Calculated properties

Q: What does DFT (r2SCAN) give for H at the (11-24)[1-100] symmetric tilt grain boundary in hcp Ru (1.55 solute atoms per nm²) (remark: this method missed its lab check)?
A: The E_seg at the most stable site (reference: most stable site in bulk Ru, negative = bound) is -0.40 eV.